Computed values

Compound  Space group  System  Method  Remark  Result
Si(001)-(2×1) with no spectator adsorbates around the reaction site  -  reaction SiCl2* → SiCl* + Cl* (decomposition of an adsorbed fragment; the group's Cl moves to a surface Si atom that is bonded to its site) bridging neighbouring atoms of two dimers in one row (Si and Si), 2.36 nm² cell  transition-state theory on RPBE//r2SCAN+rVV10  r2SCAN+rVV10 missed its lab check on barriers; a state with two lone dangling bonds may have a lower, spin-polarized form  log10[k(400 °C)/s⁻¹] 10.3; log10[k(600 °C)/s⁻¹] 10.8; log10[k(800 °C)/s⁻¹] 11.1; log10[k(1000 °C)/s⁻¹] 11.4
the third transition state in the aqueous cleavage of the Si-O bond of Si(OSiH3)3-OH (a cluster model of SiO2) by water (helped by F⁻)  -  3 further explicit waters, etchant at 1 mol/L, associative path; at this point: Si-O breaks  ωB97M-V/SMD//B3LYP-D4  -  Si-O Wiberg bond order (bond to the leaving group) 0.23; IAO atomic charge at the Si centre 1.88 e; leaving O atom charge (IAO) -0.74 e
shorted metal-ferroelectric-metal structure of Pca2_1 Hf0.5Zr0.5O2(111) with Ru(0001) as top and bottom electrodes  -  6 cation planes thick, ordered alloy, hcp Ru strained to fit the film, abrupt single-domain model, polarization counted from cubic fluorite, with Sc in place of all the outermost cations and 1/2 O removed for each outermost cation at its top interface, polarized away from the top interface, at the interface that the polarization points away from  r2SCAN+rVV10  not checked against measurements; the film reconstructed here  d_int (last cation plane of the film to first plane of the electrode) 2.79 Å; intralayer buckling of the electrode's 1st layer 0.14 Å; net charge of the nearer electrode half by Bader partitioning, normalised to interface area 0.61 e/nm²; Bader atomic charge averaged over the film's outermost O atoms -1.22 e; z(outermost O) − z(outermost cations) in the film (z pointing outward) 1.15 Å
Ta–Br bond cleavage in TaBr* on Al-terminated Al3Ta(110) precovered to 9.3 C per nm²  -  1.4 nm² cell  rev-vdW-DF2  this method missed its lab check on clean surfaces' barriers; the surface itself rearranges; an adsorbed state may be short-lived; the layer has a lower arrangement that the search missed; the search may have missed a lower arrangement of the layer; may include a further rebuilding of the surface  activation energy from the adsorbed reactant 1.42 eV
an extra W atom in borosilicate glass with four B to 15 Si  -  charge +2, Fermi level at mid-gap, mean over cells' lowest sites  r2SCAN  not checked against measurements; the glass is a bond-switching model  solution energy relative to bulk W 7.43 eV; formation energy with μ_W set to the energy of an isolated W atom -0.49 eV
4-atom Mn cluster on α-cristobalite SiO2(101) at 4.9 F nm⁻²  -  unreacted with the surface  r2SCAN+rVV10  this method missed its lab check; rests on an intact structure that is metastable against reacting with the surface; the flat form isn't level  energy of the heaped or upright form relative to the flat-lying form 0.15 eV
diamond-cubic Ge  Fd-3m  interstitial Ti, at the measured lattice, charge +2, spin 1, about C3v symmetry, nucleus: Ge with 4 Ge at 2.44 to 2.52 Å and 1 Ti at 2.92 Å, 2.92 Å from the atom with the most spin, mean of 3 alike  HSE06  -  net spin within the atom's Voronoi cell 0.070 electrons; local s-channel spin population (PAW-sphere projection) 0.002 electrons; net p-electron spin within the atom's projector augmented-wave sphere 0.033 electrons; d-projected spin magnetization within the atom's PAW sphere -0.001 electrons
Si0.5Ge0.5(100)-(2×1), with one H on each dimer atom, after adsorbing 4.9 HCl per nm²  -  reaction HCl(g) → HCl(surface, split or whole), 1.23 nm² cell  rev-vdW-DF2//r2SCAN+rVV10  r2SCAN+rVV10 missed its lab check on metals; a rebuilt layer, which a real surface needn't reach; one random arrangement of the alloy  mean energy change of the reaction on going from zero to this coverage -0.83 eV; mean ΔE_rxn from 3.3 nm⁻² up to this coverage -0.85 eV
GaN with Si3N4 films on its polar faces  -  added O atom (bonded to 1 H at 0.96 Å and 1 Si at 1.64 Å with an angle of 122°; 1.2 Å into the amorphous Si3N4 from the interface at the N face (000-1) of GaN) at a Si dangling bond (backed by three N) with added OH (charge 0; 1.4 Å into the amorphous Si3N4 from the interface at the N face (000-1) of GaN) in a stack  r2SCAN ΔSCF on HSE06 geometries  atoms' shifts narrowly missed their lab check; one small model of the interface  oxygen 1s core-electron binding energy (ref. GaN VBM, single-line experimental calibration) 530.44 eV
rutile GeO2 (P42/mnm) with Si on 2.08% of the Ge sites (7.5×10²⁰ cm⁻³)  -  periodic array of neutral dopants, at the undoped r2SCAN lattice, no spin-orbit coupling  LAK on r2SCAN geometries  not checked against measurements  v_doped/v_undoped (conduction band velocity, supercell folding corrected, at the filling level for one electron per dopant) 1; unfolded CB spectral weight at E_F assuming 1 e⁻ per dopant 99 %; fraction of conduction-band weight on silicon at the level one electron per dopant would fill to 0.4 %; contribution of the replaced host atom to the conduction band before doping, at the Fermi level for one electron per dopant 1.2 %
W(110)/a-HfO2/W(110) stack with 6.2 extra O atoms per nm²  -  added Al atom (bonded to 1 O at 1.82 Å and 7 W at 2.65 to 3.05 Å; in the electrode's outer plane) at Al on W's site (in the electrode's outer plane) in a stack  r2SCAN ΔSCF  atoms' shifts narrowly missed their lab check; one small model of the interface; the stack has a lower, rebuilt form; the oxide's binding energies are probably too high  Al 2p BE (vs. E_F, calibrated to one measured line) 72.83 eV
bare (-111) surface of monoclinic ZrO2  -  surface O atom (bonded to 3 Zr, and to Al of the adsorbate; 0.5 Å below the adsorbate-free surface's top heavy atom) beside intact adsorbed AlMe2(OiPr), coverage 0.75 per nm²  r2SCAN+rVV10  -  shortest O–Zr bond length 2.24 Å; maximum O–Zr bond length 2.33 Å; O(surface)-Al(adsorbate) bond distance 1.81 Å
amorphous indium-gallium oxide (1:5 In:Ga)  -  O atom (neighbours Ga at 1.89 Å (which has 4 O), Ga at 1.95 Å (5 O), Ga at 2.13 Å (5 O), In at 2.64 Å (6 O); 1.8 Å from the defect) at an O vacancy (charge +2; the missing O was bonded to 3 Ga; nearest metals Ga at 1.9 Å, Ga at 1.9 Å, Ga at 2.0 Å, Ga at 3.5 Å and Ga at 3.6 Å), 1 eV broadening, energy scale calibrated to ZnO's measured peak  LAK with a full core hole on r2SCAN geometries  not checked against measurements; a learned potential made the glass  cross section at the 1st of 3 maxima in the O K-edge NEXAFS spectrum 1.53 Mb; absolute height of the 2nd of 3 peaks in the oxygen K-edge absorption spectrum 0.75 Mb; σ_abs at the 3rd of 3 O K-edge peaks 0.36 Mb
rutile tin dioxide  P4_2/mnm, #136  tin-site aluminum next to oxygen-site fluorine (AlSn–FO), charge +1, spin 1/2, about Cs symmetry, nucleus: O with 1 Al at 1.93 Å and 2 Sn at 2.09 to 2.11 Å, 2.66 Å from the atom with the most spin, mean of 2 alike  PBEsol on HSE06 geometries  -  ¹⁷O isotropic hyperfine coupling constant -4.21 MHz; axial component of the ¹⁷O hyperfine tensor, (A∥ − A_iso)/2 -13.2 MHz; electric quadrupole interaction constant eQV_zz/h of O-17 4.78 MHz; net spin within the atom's Voronoi cell 0.086 electrons
reaction IrCp(CO)2* → Ir(CO)2* + (Cp)* on Ir(111) precovered with 1.9 (Cp) per nm²  -  1.61 nm² cell  harmonic transition-state theory on RPBE//rev-vdW-DF2  the layer has a lower arrangement that the search missed; may be too fast, as any rise to the separated fragments isn't counted  log10 γ (reaction probability per gas-phase collision with the surface, no blocking by the layer, 300 °C) -8.5
abstraction reaction SiH(CH3)3 + NH2 → SiH(CH2)(CH3)2 + NH3 in the gas phase  -  -  transition-state theory with Eckart tunneling on PW6B95-D3(BJ)//ωB97X-D3(BJ)  -  log10 of the high-pressure-limit rate constant (cm³ molecule⁻¹ s⁻¹) at 100 °C -15.8; log10 of the high-pressure-limit rate constant (cm³ molecule⁻¹ s⁻¹) at 200 °C -15.3; log10 of the high-pressure-limit rate constant (cm³ molecule⁻¹ s⁻¹) at 300 °C -14.9; log10 of the high-pressure-limit rate constant (cm³ molecule⁻¹ s⁻¹) at 400 °C -14.6
copper (Cu)  Fm-3m, #225  cleavage along a (111) plane doped with Ag at Cu sites, 18.09 Ag per nm² or 1 per primitive cell of the plane, neutral cell, cut between atomic planes 2.06 Å apart, with Ag in the crystal before cleaving  r2SCAN  -  q_Bader(Ag) -0.03 e; nearest-neighbor Ag-Ag distance 2.527 Å; out-of-plane expansion at the sheet 0.61 Å
O-terminated TiN(111) (1 ML of O on the sites of the next N layer, with H on one third of the O atoms)  -  surface O atom (bonded to 3 Ti, and to Si of the adsorbate; 0.2 Å above the adsorbate-free surface's top heavy atom) beside the adsorbed product of the step O-H* + Si2Cl6 → O-Si(SiCl3)Cl2* + HCl (SiCl3 = trichlorosilyl), coverage 1.08 per nm²  r2SCAN on r2SCAN+rVV10 geometries  an idealized termination; the product may have lower forms  Bader atomic charge q(O) in the electronic ground state -1.53 e; Q_Bader of O (final state, incl. core-hole charge) -0.93 e
RhH(PF3)4* → RhH(PF3)3* + PF3* on CO/Rh(111) (CO precoverage = 5.7 nm⁻²)  -  1.57 nm² cell  RPBE//rev-vdW-DF2  any barrier to entering the layer is left out  E_TS relative to the gas-phase reactant 2.28 eV
a free-standing (100) film of 6 cation layers cut from polar orthorhombic (Pca21) ZrO2  -  polar axis c, 1×2 cell, bare, doped with 1 Hf for Zr per 51 Å² cell, dopants in the second cation layer  r2SCAN+rVV10  not checked against measurements; the doped film is only metastable  solution energy (taking up monoclinic HfO2 and giving off monoclinic ZrO2) 0.038 eV per Hf; dopant-induced shift in the vacuum-level step ΔE_vac (dopant side minus far side) -0.02 eV
interstitial H near the interface of HfO2 on GaN(0001)  -  3.9 Å into the amorphous HfO2 from interface 1, the Ga face, (0001), of GaN against HfO2, bonded to 1 O at charge +1, bonded to 3 Hf at charge -1, Fermi level at the VBM of GaN, against H2 molecules  HSE06  one site in one model; includes a wider rearrangement of the stack; not checked against measurements  E^f (q = +1) -4.62 eV
amorphous In-Zn oxide (In:Zn = 1:2)  -  O atom (bonded to 2 In and 3 Zn; 2.84 Å from the defect) at an O vacancy (charge +2; the missing O was bonded to 2 In and 2 Zn; nearest metals In at 2.4 Å, Zn at 2.5 Å, Zn at 2.7 Å, In at 2.8 Å and Zn at 2.9 Å)  r2SCAN  not checked against measurements; a learned potential made the glass; includes a lasting rearrangement of the glass; without the cell's charged background, about 0.2 eV higher per unit of positive charge; with the core hole its sign may differ  ΔE_B(O 1s, initial state) with respect to the pristine-film O average 0.31 eV; initial-state O 1s core-level binding energy shift relative to the same atom in the defect-free structure -0.05 eV
non-crystalline Ga2O3  -  O atom (bonded to 3 Ga; 2.85 Å from the defect) at interstitial H (charge -1; as a hydroxyl; nearest metals Ga at 2.4 Å, Ga at 2.5 Å, Ga at 2.7 Å, Ga at 3.3 Å and Ga at 3.3 Å)  LAK on r2SCAN geometries  such values missed their lab check; a learned potential made the glass; metals trap two of the electrons; includes a lasting rearrangement of the glass  ¹⁷O QCC (C_Q) 6.00 MHz
gaseous Mn(OH)(Me-amd)  -  name: (N,N'-dimethylacetamidinato)(hydroxo)manganese  PBE0-D3(BJ)//ωB97X-D3(BJ)  not checked against measurements  vertical ionization potential 7.50 eV; AIE 7.08 eV; adiabatic electron affinity (EA_a) 0.02 eV; E(neutral) − E(anion) at the anion's equilibrium geometry 0.27 eV
SiHF2 adsorbed on the Si-terminated HfSi(210) surface (b < c < a)  -  -  rev-vdW-DF2  this method missed its lab check  ΔE_form with HF, SiH4 and H2 gases as the energy reference -3.31 eV
V_C near the SiO2/4H-SiC(11-20) interface  -  5.3 Å into the 4H-SiC from interface 1, at a site bonded to 4 Si  TASK  one site in one model; the same calculation in HSE06 missed its lab check  thermodynamic transition level ε(+2/+1) relative to the 4H-SiC valence band maximum 1.28 eV; thermodynamic transition level ε(+1/0) relative to the 4H-SiC valence band maximum 1.33 eV; thermodynamic transition level ε(0/-2) relative to the 4H-SiC valence band maximum 2.56 eV
Co occupying Si sites at the (211) twin boundary of C11b MoSi2  -  one solute atom per 0.85 nm²  PBEsol  not checked against measurements  solute-induced change in the work of separation per solute atom in the Rice-Wang model, lowest-energy site on either fracture surface (negative = embrittling) 1.21 eV
Ag at the Σ13 (31-40)[0001] symmetric tilt grain boundary in hcp Ru  -  one solute atom per 0.83 nm²  PBEsol  only its sign in r2SCAN was checked against measurements  ΔW_sep per solute atom (Rice-Wang), as-cleaved solute site, negative for embrittlement -0.89 eV
O vacancy near the interface of SiO2 on the polar faces of Al0.25Ga0.75N  -  2.7 Å into the amorphous SiO2 from interface 2, the N face, (000-1), of Al0.25Ga0.75N against SiO2, at a site bonded to 2 Si, Fermi level at the VBM of Al0.25Ga0.75N, against O2 molecules  HISS  one site in one model; not checked against measurements  E^f (q = 0) 6.10 eV
gallium phosphide (GaP)  -  gallium-site chromium (CrGa), charge 0, spin 3/2, about C3v symmetry  DD-PBE0 on HSE06 geometries  -  combined contribution of all chromium atoms to the net spin magnetisation 3.15 electrons; combined contribution of all gallium atoms to the net spin magnetisation 0.14 electrons; combined contribution of all phosphorus atoms to the net spin magnetisation -0.29 electrons
magnesium oxide (MgO)  -  oxygen-site nitrogen next to the hydrogen interstitial (N_{O}–H_{i}), charge +1, Cs but nearly C3v symmetry, local vibrational mode: the 3rd highest of 3, a bend or wag of H across its bond to N  RPBE at r2SCAN's lattice  -  ω_harm 1037 cm-1
InAl3As4  P-43m  Ti on In's site, an ordered alloy  HSE06  -  nearest-neighbour distance d_NN of Ti (neighbour: As), charge +1 2.48 Å; off-centre displacement of the Ti atom at charge +1 0.02 Å; nearest-neighbour distance d_NN of Ti (neighbour: As), charge 0 2.53 Å; off-centre displacement of the Ti atom at charge 0 0.01 Å; nearest-neighbour distance d_NN of Ti (neighbour: As), charge -1 2.57 Å; off-centre displacement of the Ti atom at charge -1 0.01 Å